Task: estimate the DFT-LDA result for TlCdInI3Br3 (space group P1) (remark: doubtful: it relaxed to a cell whose proportions differ from the given one's by over 8%).
Answer: electron effective mass m* 0.65 mₑ

Q: What does DFT (PBEsol) give for Al5 As1 Sb4 (space group Imm2)?
A: The electron effective mass m* is 0.38 mₑ.

Q: What does r2SCAN+D3(BJ)-ATM give for Ge2 H6 K1 Na1 (space group Pm)?
A: The electron effective mass m* is 0.39 mₑ.

Q: What does r2SCAN+D3(BJ)-ATM give for C2 I1 N1 O1 (space group P1̄)?
A: The electron effective mass m* is 4.78 mₑ.

Task: estimate the r2SCAN+D3(BJ)-ATM result for Al2 Cd1 I8 Zn1 (space group P1).
Answer: electron effective mass m* 0.62 mₑ

Task: estimate the HSE12 result for Bi2 Ca1 O6 Sn1 (space group R3).
Answer: electron effective mass m* 0.77 mₑ

Task: estimate the TASK result for Cu2 Lu1 O2 Sc1 Se2 (space group P4mm).
Answer: electron effective mass m* 1.64 mₑ

Q: What does HISS+SOC give for Cu2 In2 S1 Te3 (space group C2)?
A: The electron effective mass m* is 0.12 mₑ.